Calculated properties

We ran r²SCAN on the point defect C_{N} (site 1 of 8) in ordered Ge0.5Si2.5N4 (space group Pm) (doped with 6.25% carbon) and found that its net spin moment of the cell is 1 μB and its largest spin moment on one atom is 0.399 μB. When the point defect Se_{S} (next to 3 Cd and 1 Mn) in Cd2MnS3 (space group P3m1) (on 1 of 12 sublattice sites) is calculated with r²SCAN (remark: not the ground state), the net spin moment of the cell is 20 μB and the largest spin moment on one atom is 4.317 μB. We ran PBE+D3 on the point defect Bi_{Sn} in ordered Sn0.5Si0.5O2 (space group Cmmm) (on 1 of 8 sublattice sites) (remark: doubtful) and found that its net spin moment of the cell is 0.036 μB and its largest spin moment on one atom is 0.007 μB. When the point defect P_{O} (next to 1 Hf and 2 Zr) in ordered Hf0.25Zr0.5Ti0.25O2 (space group Cmmm) (on 1 of 16 sublattice sites) is calculated with vdW-DF-C09, the net spin moment of the cell is 1 μB and the largest spin moment on one atom is 0.583 μB. When the point defect N_{O} (6-fold site) in A-type Sc2O3 (doped with 11.1% nitrogen) is calculated with LDA, the net spin moment of the cell is 1 μB and the largest spin moment on one atom is 0.442 μB. When the neutral point defect V_{I} in GeBrI (space group P3m1) (periodic cell with 27 atoms) is calculated with LDA (remark: doubtful), the net spin moment of the cell is 0.253 μB and the largest spin moment on one atom is 0.014 μB. We ran rSCAN on the neutral point defect V_{Zn} in zinc-blende ZnS (periodic cell with 32 atoms) (remark: doubtful: the moment doesn't fit the electron count, so bands are partly filled on this k-mesh) and found that its net spin moment of the cell is 0.888 μB and its largest spin moment on one atom is 0.102 μB. We ran r²SCAN on Cl substituting for S in antifluorite Li2S (space group Fm-3m) (5% Cl) (remark: doubtful) and found that its net spin moment of the cell is 0.000 μB and its largest spin moment on one atom is 0.000 μB. We ran rev-vdW-DF2 on the neutral point defect Mo_{Se} in ordered MoSSe0.5Te0.5 (space group P3m1) (periodic cell with 24 atoms) and found that its net spin moment of the cell is 1.999 μB and its largest spin moment on one atom is 1.559 μB. When the neutral point defect V_{Ti} in ordered SrHf0.5Ti0.5O3 (space group I4/m) (periodic cell with 40 atoms) is calculated with GGA-PBEsol (remark: doubtful), the net spin moment of the cell is 4 μB and the largest spin moment on one atom is 0.439 μB. When the point defect As_{Se} (site 6 of 6) in HfZrSnSe6 (space group P3m1) (on 1 of 24 sublattice sites) is calculated with PBE+D3(BJ) (remark: doubtful), the net spin moment of the cell is 0.321 μB and the largest spin moment on one atom is 0.029 μB. We ran GGA-PBEsol on the neutral point defect V_{Cl} in antifluorite K2PtCl6 (periodic cell with 36 atoms) and found that its net spin moment of the cell is 0.999 μB and its largest spin moment on one atom is 0.468 μB. When the point defect Bi_{Te} (next to 3 Cd and 1 Mg) in ordered Mg0.5Cd0.5Te (space group P3m1) (on 1 of 18 sublattice sites) is calculated with revTPSS (remark: doubtful: the moment doesn't fit the electron count, so bands are partly filled on this k-mesh), the net spin moment of the cell is 0.756 μB and the largest spin moment on one atom is 0.192 μB. We ran GGA-PBE on the point defect Ru_{Nb} in ordered KTa0.5Nb0.5O3 (space group P4/mmm) (on 1 of 4 sublattice sites) and found that its net spin moment of the cell is 3 μB. When the point defect As_{C} in a sheet of C (on 1 of 32 sublattice sites) is calculated with GGA-PBEsol (remark: doubtful), the net spin moment of the cell is 1 μB. We ran r²SCAN on the neutral point defect V_{Sc} (site 1 of 2) in LaGaSc2O6 (space group R3) (periodic cell with 40 atoms) and found that its net spin moment of the cell is 3 μB and its largest spin moment on one atom is 0.393 μB.